Relaxed structures from a DFT study of the gas-phase protolysis NbI5 + HN(CH3)2 → Nb(N(CH3)2)I4 + HI

They can include metastable forms and fragments. Learned potentials proposed many of the starting structures.

The reactants' complex (2 C, 7 H, 5 I, 1 N and 1 Nb atoms, singlet), relaxed in ωB97X-D3(BJ):
16
pbc="F F F"
Nb 0.343 -1.796 0.412
I -0.911 -1.238 2.722
I 1.457 -1.786 -1.993
I 0.779 -4.275 0.978
I -2.06 -2.238 -0.707
I 2.589 -0.806 1.413
C -0.489 0.943 -1.431
H -0.999 0.173 -2.022
H -1.059 1.884 -1.482
H 0.513 1.105 -1.847
N -0.362 0.5 -0.025
H -1.306 0.376 0.331
C 0.257 1.585 0.766
H 1.277 1.757 0.403
H -0.327 2.514 0.659
H 0.299 1.3 1.824
